First-principles data

formula & space group & theory & result \\
\hline
Te$_2$SeO$_7$ & P$\bar{1}$, #2 & r²SCAN & electronic permittivity 3.60 \\
BiK$_2$Rb & P6$_3$/mmc, no. 194 & r2SCAN+rVV10 & density 3.32 g/cm³; energy above competing phases 45 meV/atom; cohesive energy 1.78 eV/atom \\
germanium diiodide (GeI$_2$) & Pnma, #62 & r2SCAN+rVV10 & lowest optical vibration at Γ 23 cm⁻¹; highest vibration at Γ, with the longitudinal shift 176 cm⁻¹ \\
Ni2ZnAl & Fm-3m & r²SCAN & magnetic moment 0.00 μB/atom \\
TaSb & Pnma & r²SCAN & volume 21.2 Å³/atom \\
BaLa$_2$O$_4$ & Fd$\bar{3}$m, #227 & a learned potential, quasi-harmonic to first order, on a structure that the potential relaxed and DFT didn't & mean linear thermal expansion at 300 K by a learned potential 6.4 10⁻⁶/K; mean linear thermal expansion from 300 to 1000 K by a learned potential 7.2 10⁻⁶/K; mean Grüneisen parameter at 300 K by a learned potential 1.02; thermal pressure coefficient at 300 K by a learned potential 1.81 MPa/K; thermal expansion along a at 300 K by a learned potential 6.4 10⁻⁶/K; thermal expansion along b at 300 K by a learned potential 6.4 10⁻⁶/K \\
CsLaO$_2$ & P6$_3$/mmc, #194 & PBEsol & volume 20.5 Å³/atom \\
lutetium arsenate (LuAsO$_4$) & I4$_1$/a, #88 & an optimally tuned hybrid with spin-orbit coupling & calculated band gap 6.93 eV \\